crystal, space group, system, method, result
Ti3Nb2N5, "Immm, No. 71", +1% biaxial strain parallel to (001), DFT-r2SCAN, unit-cell parameter a 3.052 angstrom; b-axis length 4.357 angstrom; cell parameter along the c axis 15.25 angstrom; density 6.540 g cm⁻³; average nearest-neighbor distance 2.133 angstrom; distance from nitrogen to the closest atom in its first coordination shell 2.116 angstrom
MoSeTe, "P-6m2, No. 187", -, rev-vdW-DF2, unit-cell parameter a 3.415 angstrom; cell parameter along the c axis 13.54 angstrom; density 7.345 g cm⁻³; average nearest-neighbor distance 2.638 angstrom; distance from tellurium to the closest atom in its first coordination shell 2.712 angstrom; longest center-to-vertex distance in the Te coordination polyhedron 2.712 angstrom